Calculated properties

Task: estimate the HSE06 hybrid DFT result for TiPtGa in P63/mmc.
Answer: density of states N(E) averaged over approximately E_F ± 0.2 eV 0.346 states/eV per atom

Task: estimate the DFT-LDA result for MnAsS4 in C2/m.
Answer: density of states N(E) averaged over approximately E_F ± 0.2 eV 0.191 states/eV per atom, spin polarisation of the electronic states near the Fermi level -63.74 % and highest spin magnetic moment among all atomic sites 2.226 μ_B